Calculated properties

1. K3AuC4N4 (space group R3c, #161): PBEsol elastic modulus C33 30.17 GPa, elastic modulus C44 4.66 GPa, polycrystalline Poisson's ratio ν (Hill average) 0.349, speed of sound (longitudinal, polycrystalline) 2.777 km s⁻¹, isotropic aggregate VS 1.339 km s⁻¹, ΘD (elastic) 165.1 K
2. Ga2Al2P3Sb (space group R3m, #160), +4.5% shear strain between [0001] and [1-100]: GFN1-xTB (tight binding) strain energy per atom 4.069 meV/atom, τ_shear 1.292 GPa
3. WOF3 (space group Cmcm, #63): HISS+SOC electronic density of states near the Fermi level (within about 0.2 eV) 0.178 states/eV per atom
4. ZnAl2Se4 (zinc aluminum selenide) (space group I-42m, #121), -2% biaxial strain in the (110) plane: HSE06 lattice strain perpendicular to the (110) planes 0.788 %